Simulation summary

revPBE run on BeGeP2 in I-42d, Li substituting for Be, 1 in 8 (remark: doubtful: it includes the strain energy of another functional's geometry) finished: substitution energy = 1.14 eV
PBEsol run on wurtzite AlP (11-20) surface in P6_3mc, No. 186, 5.8-Å-thick slab finished: electron affinity = 4.56 eV
PBE run on rock-salt InN (001) surface, 7.1-Å-thick slab finished: surface energy = 0.74 J/m²
PET-MAD-S 1.6 (machine-learned potential) run on NbGe2 in P6_222, No. 180 finished: volume = 16.1 Å³ per atom
r2SCAN run on Ni2O3 (0001) surface in R-3c, No. 167, 6.6-Å-thick slab finished: ionization energy = 5.59 eV
MACE-MPA-0 (machine-learned potential) run on GeSb2SeTe3, neutral Te-on-Se antisite in a sheet, 28-atom cell, from the pure elements finished: formation energy = 0.19 eV
LDA run on LaPb3 in P4/mmm, No. 123, neutral La vacancy defect, (001) biaxial strain ε = +1%, 32-atom cell, La-rich limit (remark: doubtful: it includes the strain energy of another functional's geometry) finished: formation energy = 2.53 eV
PBEsol run on L21 CrRu2Si (110) surface, 4.1-Å-thick slab (remark: not the ground state) finished: surface energy = 2.56 J/m²
MACE-MPA-0+D3(BJ) (machine-learned potential) run on Sb2Te3 in R-3m, No. 166, nanosheet, thickness of 3 layers finished: cleavage energy = 0.51 J/m²
PBE run on zinc-blende ScN (110) surface, 6.8-Å-thick slab finished: electron affinity = 2.10 eV
LDA run on ScInO3 in R3c finished: shear modulus (Hill average) = 72.32 GPa, Young's modulus (Hill average) = 192.0 GPa, highest zone-centre vibration of the computed cell = 643.3 cm⁻¹, energy of mixing from In2O3 and Sc2O3 in the R-3c structure = 24.75 meV/atom, Poisson's ratio (Hill average) = 0.327, longitudinal speed of sound in a polycrystal = 6.977 km/s
LDA run on HfZr2N3 (001) surface in I4/mmm, No. 139, 13.7-Å-thick slab (remark: doubtful: it includes the strain energy of another functional's geometry) finished: surface energy = 1.93 J/m²
SevenNet-0 (machine-learned potential) run on MgCdZn2S4 in R3m, No. 160, Ga incorporated on the Zn sublattice (site 2 of 2), 1 out of 8 finished: substitution energy = 0.25 eV
r2SCAN+SOC run on W2B in I4/mcm, No. 140, neutral W vacancy defect, 24-atom cell, B-rich growth conditions (remark: doubtful: it includes the strain energy of another functional's geometry) finished: formation energy = 2.26 eV
r2SCAN run on Al3GaAs3Sb in Pm (remark: doubtful) finished: hole mass (harmonic mean over directions) = 0.343 m_e
PBE run on MnP-type VS (100) surface, 5.8-Å-thick slab finished: mean distance to the nearest neighbour = 2.302 Å, distance between the film's outermost nuclei = 6.166 Å, shortest distance between two atoms = 2.273 Å